[r²SCAN] Mg2PbN in P63/mmc: formation energy = -0.56 eV/atom
[PBEsol] Ti5VGa2 in Fmmm: formation energy = -0.31 eV/atom
[r²SCAN] LiCuF4 in I41md: formation energy = -2.19 eV/atom
[r²SCAN] B2 RhZn: formation energy = -0.44 eV/atom
[r²SCAN] MgAlSi in Pnma: formation energy = -0.02 eV/atom
[PBE] Sr2MnTiO6 in Fm-3m: formation energy = -2.72 eV/atom
[PBE] Hf2SbS5Br in Pc: formation energy = -1.17 eV/atom
[r²SCAN] ZnMn2(BO3)2 in P21212: formation energy = -2.17 eV/atom
[PBE0] CaBeH4 in Cmcm: formation energy = -0.42 eV/atom
[r²SCAN] NH4P in P21/c: formation energy = -0.15 eV/atom
[r2SCAN+rVV10] LiBe2(BO3)Cl2 in R3: formation energy = -2.48 eV/atom
[r²SCAN] CuNbS2 in P-3m1: formation energy = -0.74 eV/atom
[r²SCAN] KCrTe2 in R3m: formation energy = -0.81 eV/atom
[r2SCAN+rVV10] NaBeF3 in Pnma: formation energy = -3.31 eV/atom
[PBE] SrBeF4 in P4/nbm: formation energy = -3.58 eV/atom
[r²SCAN] Ba2AlWO6 in Fm-3m: formation energy = -2.92 eV/atom
[r²SCAN] LiNbNi2As2 in I-42d, spin-unpolarized: formation energy = -0.61 eV/atom
[r²SCAN] Sc2OsSi2 in C2/m: formation energy = -0.88 eV/atom
[PBE] CsBaCl3 in Pnma: formation energy = -2.36 eV/atom
[PBE] Cs4As2O7 in Cm: formation energy = -1.60 eV/atom
[r²SCAN] K3Pt4Au2 in Imma: formation energy = -0.31 eV/atom
[PBE] Mn3(CO3)2Br2 in P-3: formation energy = -1.18 eV/atom
[r²SCAN] CuSeO4 in Cmcm: formation energy = -0.68 eV/atom [experiment: CuSeO4 (phase not stated): formation enthalpy = -114.36 kcal/mol (298 K)]
[r2SCAN+U] Na3Mn2Sb3O12 in P1: formation energy = -1.88 eV/atom